r2SCAN predicts that iridium (Fm-3m) (under hydrostatic tension) (remark: not checked against measurements; approximate; only a few wavevectors were tested) has a true stress at the first instability (by a soft phonon) of 45.2 GPa and an engineering mean linear strain at the first instability of 7.1 %.

harmonic transition-state theory on rev-vdW-DF2 gives scission of surface-bound Al(C₂H₅)₃F into surface-bound Al(C₂H₅)₂F and C₂H₅ on the Al/Rh termination of RhAl(110) (remark: this method missed its lab check on barriers) a log10 of the backward rate constant in s⁻¹ (300 °C, per site at unit coverages) of 6.8.

r2SCAN gives wolfram (Im-3m) ([111] tensile test under a steady hydrostatic tensile preload of 2 GPa, otherwise free to deform, stress and strain zeroed after preloading) (remark: not checked against measurements) an ideal tensile strength (first peak of the true stress) of 41.7 GPa and an engineering tensile strain at the peak stress of 25 %.

CCSD(T)//ωB97X-D3(BJ) predicts that the gas-phase dissociative ionization e⁻ + Te(SiMe3)F → TeF + SiMe3⁺ + 2 e⁻ (remark: not checked against measurements) has a thermochemical threshold energy at 0 K of 9.07 eV.

RPBE + dilute-defect thermodynamics gives a vacant copper site in AlCu (C2/m) (Wyckoff multiplicity 2, site symmetry 2/m, β = 125°) (remark: the same calculation in r2SCAN missed its lab check on diffusion in compounds) an effective (Arrhenius) formation energy at 300 °C (stoichiometric crystal) of 0.59 eV, an effective (Arrhenius) formation energy at 300 °C (0.2 at.% excess Al) of 0.33 eV and an effective (Arrhenius) formation energy at 300 °C (0.2 at.% excess Cu) of 0.76 eV.

r2SCAN predicts that a regular Si-O bond near the interface of HfO2/SiO2 on Si0.75Ge0.25(001) strained to Si (0.5 Å into the amorphous SiO2 from interface 1, the upper (001) face of Si0.75Ge0.25 against SiO2, total charge 0, reaction: Si-O + NH3 → Si-NH2 + H-O) (remark: one path at one site in one model; the products have a lower arrangement; not checked against measurements) has an energy of the final state relative to the neutral site alone and NH3 in the gas of 0.81 eV.

rev-vdW-DF2 gives In in place of one Si atom in the top plane of the Si-terminated NiSi2(111) surface a height of In above the clean surface's top atoms of 0.65 Å, a displacement of In from the lattice site of 0.65 Å, a distance from In to the nearest Ni of 2.65 Å, a distance from In to the nearest Si of 3.03 Å, a Bader charge of In of 0.43 e and a largest displacement of a host atom of 0.05 Å.

PBEsol predicts that the band of the antisymmetric Mo-O stretch of O bonded to Mo (one mode per cell) at the reacting site after the step Si-H* + MoO2Cl2 → Si-MoO2Cl* + HCl on H/4H-SiC(0001) (1 ML, Si on-top sites) (cell area 1.0 nm²) (remark: not checked against measurements; the product may have lower forms; rough, from few k-points) has an infrared intensity (per cell, summed over both in-plane directions) of 230 km/mol.

LAK on r²SCAN geometries gives a Zn atom (bonded to 4 O at 1.93 to 2.09 Å) in low-density amorphous InGaZnO₄ (5.53 g/cm³) (no defects, quench #5) (remark: such values missed their lab check; a learned potential made the glass) a quadrupole coupling C_Q of ⁶⁷Zn of 17.9 MHz.

rev-vdW-DF2 predicts that the elementary step CH₃NCH₂* + * → CH₂NCH₂* + H* on Cu(111) (remark: not checked against measurements) has a reaction energy (each species adsorbed separately) of 0.58 eV.

r2SCAN gives interstitial O in amorphous In-Ga-Zn oxide (In:Ga:Zn = 1:3:6) (at a site where it rests at charge 0 as a peroxide ion, with O bonded to Ga at 1.88 Å, Zn at 2.04 Å, and O bonded to Ga at 1.99 Å, Zn at 2.00 Å) (remark: a learned potential made the glass; not checked against measurements, and a related check on crystals missed; a single hole may be bound too weakly; one site in one model; a lower form of another sort isn't counted) an effective correlation energy U of -0.51 eV.

RPA@PBEsol//r²SCAN+rVV10 predicts that atomic O adsorbed on hydroxylated α-Al2O3(0001), with 15.3 bridging OH per nm² (θ = 0.73 nm⁻²) (remark: not checked against measurements) has an adsorption energy (negative if bound) of -0.78 eV.

rev-vdW-DF2 on r²SCAN+rVV10 geometries predicts that the reaction Si-Si + HF → Si-F + H-Si of one molecule with one Si-Si bond in hydrogenated amorphous silicon carbide (SiC:H) with 42% H (modelled as Si40C44H60) (at one 2.49 Å bond picked for a low product, with the attacked Si bonded to 1 H, 2 C and 1 Si, and the leaving Si to 3 C and 1 Si at angles of 98°, 107° and 135° to the bond) (remark: barely checked against measurements; the glass is a bond-switching model; probably about 0.2 eV too low, to judge by coupled cluster on molecules) has a transition-state energy (relative to the free gas and the empty glass) of 1.61 eV and an activation barrier (from the molecule's lowest state beside the bond) of 1.88 eV.

r²SCAN+rVV10 gives Zr(NEtMe)4 adsorbed on hydroxylated anatase TiO2(001), with 4.7 terminal OH per nm² (molecularly adsorbed at 0.39 per nm²) (remark: not checked against measurements; the gap nearly closes, so it's sensitive to the cell and method; the real surface's reconstruction is left out; at best metastable, as a reacted form is lower in r2SCAN+rVV10) an adsorption energy (negative if bound) of -1.22 eV.

r2SCAN gives the Σ3 (112) symmetric tilt grain boundary about the [1-10] axis in CsCl-type RuAl, with Mo substituting for Al (with 1.15 solute atoms per square nanometre) a shortest Mo-Ru distance of 2.53 Å, a shortest Mo-Al distance of 3.01 Å, a Bader charge of the Mo solute of 0.84 e and an expansion normal to the boundary, relative to the clean one of 0.03 Å.

ωB97M-V/SMD//B3LYP-D4 predicts that the aqueous cleavage of the Si-O bond of SiF3-OH by H3PO4 (3 further explicit waters, etchant at 1 mol/L, associative path) (remark: this method missed its lab check; the vibrations don't confirm a saddle) has a Gibbs energy of the first transition state relative to the separated reactants (Si-O forms, 25 °C) of 26.3 kJ/mol.

ωB97X-D3(BJ) predicts that gaseous AlMe(OH) (name: hydroxo(methyl)aluminium) has a Al-C distance of 1.965 Å, a Al-O distance of 1.711 Å and a C-Al-O angle of 115 degrees.

RPBE//r²SCAN+rVV10 gives the etch step *AgF + *F → AgF2(g) (the Ag is an adatom, and takes F from the terrace) on Ag(111) with a terrace F density of 3.5 per nm² (1.15 nm² surface cell) (remark: not checked against measurements; a lower path may exist) an activation barrier of 0.07 eV and a reverse barrier (from the adsorbed products) of 0.28 eV.

r2SCAN gives wz-AlN:Mg,Zr with 8.33% Mg and 8.33% Zr as percentages of all cation sites ((0001)-oriented film at 0% biaxial strain, single Al₄₀Mg₄Zr₄N₄₈ special quasirandom structure, monodomain) (remark: not checked against measurements) an elastic constant C11 of 352 GPa, an elastic constant C12 of 139 GPa, an elastic constant C13 of 114 GPa, an elastic constant C33 of 304 GPa and an elastic constant C44 of 108 GPa.

HSE06 on r²SCAN geometries predicts that a Ga atom (bonded to 4 O; to 5 O without the defect; 2.30 Å from the defect) at an O vacancy (charge 0; the missing O was bonded to 1 In and 3 Ga; nearest metals In at 1.8 Å, Ga at 2.0 Å, Ga at 2.3 Å, Ga at 2.3 Å and Zn at 3.5 Å) in amorphous phase of In-Ga-Zn-O with 2:3:1 cation stoichiometry (remark: such values missed their lab check; a learned potential made the glass) has a quadrupole coupling C_Q of ⁷¹Ga of 18.9 MHz.

transition-state theory on optB88-vdW//r²SCAN+rVV10 gives tricarbonyl(trimethylenemethane)ruthenium adsorbed on a full inhibitor layer of 1,3-dimethylimidazol-2-ylidene (bound by IMe → C5H7N2* + ½ H2; 3.8 per nm²) on bare Ru(0001) (1.57 nm² cell, gas at 10 Pa) (remark: not checked against measurements; with estimated vibrations) a log10 of the equilibrium fractional coverage by the intact molecule, ignoring reactions (250 °C) of -8.3.

scalar-relativistic r²SCAN gives the isolated neutral Si–Ag diatomic system (spin-polarized (unrestricted), lowest state found) an expectation value of S² (0.5 Å apart) of 0.76, an expectation value of S² (0.6 Å apart) of 0.76, an expectation value of S² (0.7 Å apart) of 0.76, an expectation value of S² (0.8 Å apart) of 1.03, an expectation value of S² (0.9 Å apart) of 3.76 and an expectation value of S² (1 Å apart) of 3.76.

r²SCAN+rVV10 predicts that N-doped tetragonal (P42/nmc) HfO₂ with N on 3.12% of anion sites and charge-compensating O vacancies on 1.56% of O sites (no external stress, supercell composition Hf₃₂O₆₁N₂) (remark: the tetragonal cell is distorted, and is tetragonal only on average) has a mean Bader charge of Hf of 2.72 e, a mean Bader charge of O of -1.37 e and a mean Bader charge of N of -1.79 e.

r²SCAN+rVV10//rev-vdW-DF2 predicts that the reaction Al(CH3)Br2* → AlBr2* + CH3* on Mo(321) (remark: the same calculation in rev-vdW-DF2 missed its lab check; only an estimate, as no saddle converged; a reactant or product has no intact minimum) has an energy of the transition state relative to the gas-phase reactant of -2.11 eV.

a mean-field microkinetic model on RPBE//rev-vdW-DF2 (worse than guessing on published processes) gives thermal ALD of NiAl on Al/Ni-terminated NiAl(110) from Ni(CH2CHCH2)Cp, then Al(CH3)2Cl, then H2 (doses: 10 Pa for 2 s then 100 Pa for 10 s then 100 Pa for 10 s, with 5 s purges) (remark: this model missed its lab check; the model has no sink for the precursor's carbon, so any that stays limits growth; no growth of NiAl, with solid C favoured; that may be false, as this functional puts deposition too far uphill) a net Al growth per cycle (300 °C) of 0.00 atoms/nm² and a net Ni growth per cycle (300 °C) of 0.00 atoms/nm².

scalar-relativistic Hartree-Fock gives the isolated neutral F–K diatomic system (classical trajectories on the repulsive branch of the lowest potential curve found, at the stated c.m. energy) (remark: not checked against measurements) a momentum-transfer cross section (at 100 eV) of 2.27 Å², a momentum-transfer cross section (at 300 eV) of 1.29 Å², a momentum-transfer cross section (at 1000 eV) of 0.597 Å² and a momentum-transfer cross section (at 3000 eV) of 0.237 Å².

r²SCAN + T-matrix and Boltzmann transport predicts that substitutional nickel on the germanium site in zincblende Ge₀.₅Si₀.₅ (ordered host, 1×10²⁰ defects per cm³ in charge state 0) (remark: this method missed its lab check; rough, as its electronic state depends on the k-points; the real, disordered material conducts heat much less well) has a mean phonon-defect scattering rate from the force-constant change alone (0.5 THz) of 1.3 ns⁻¹, a mean phonon-defect scattering rate from the force-constant change alone (1 THz) of 170 ns⁻¹, a mean phonon-defect scattering rate from the force-constant change alone (1.5 THz) of 150 ns⁻¹, a mean phonon-defect scattering rate from the force-constant change alone (2 THz) of 120 ns⁻¹, a mean phonon-defect scattering rate from the force-constant change alone (3 THz) of 79 ns⁻¹ and a mean phonon-defect scattering rate from the force-constant change alone (4 THz) of 88 ns⁻¹.

RPBE//r²SCAN+rVV10 gives the removal of one surface atom as SiH2(g) on H-covered Si(111) at 1.3 H atoms/nm², starting from the clean (2×2) reconstruction with adatoms and rest atoms (1.53 nm² surface cell) (remark: not checked against measurements; an upper bound) a removal energy (at the easiest site found, with any ligands taken from the surface) of 4.71 eV.

TASK on r²SCAN geometries predicts that bulk InP (F-43m) in which 3.12% of the phosphorus sites are occupied by oxygen (impurity density 6.1×10²⁰ cm⁻³) (ordered neutral dopants, r2SCAN+rVV10 lattice parameters of the pristine host, spin-orbit coupling neglected) (remark: not checked against measurements; its carriers are neither clearly free nor bound; the conduction band edge is ill-defined) has a shift on doping of the lowest level into which the conduction band edge splits (minority spin) of -0.738 eV, a spectral weight of the lowest level into which the conduction band edge splits (minority spin) of 47 %, a shift on doping of the second-lowest level into which the conduction band edge splits (minority spin) of 0.309 eV and a spectral weight of the second-lowest level into which the conduction band edge splits (minority spin) of 44 %.

r²SCAN-D4//ωB97X-D3(BJ) predicts that the gas-phase dissociative electron attachment e⁻ + GeCl2(NMe2)2 → GeCl2(NMe2)⁻ + NMe2 (remark: not checked against measurements) has a thermochemical threshold energy at 0 K of -0.24 eV.

rev-vdW-DF2 on r²SCAN+rVV10 geometries predicts that the reaction P=O + NH3 → P(NH2)-OH of one molecule with one P=O bond in borophosphosilicate glass (BPSG) with 3 B and 2 P atoms per 14 Si atoms (Si₂₈B₆P₄O₇₅ cell) (at one representative 1.45 Å bond, attacked P with P–O bond lengths of 1.45, 1.56, 1.57 and 1.58 Å, double-bonded O bound to 1 P) (remark: not checked against measurements; the glass is a bond-switching model) has an energy of the molecule beside the bond before it reacts (relative to the free gas and the empty glass) of -0.34 eV.

B2GP-PLYP-D3(BJ)//ωB97X-D3(BJ) gives gaseous W(OMe) (name: methoxotungsten) (remark: not checked against measurements; a ground state's spin is unsure) a vertical ionization energy of 7.06 eV, an adiabatic ionization energy of 7.00 eV, a vertical electron affinity of 0.46 eV and an adiabatic electron affinity of 0.65 eV.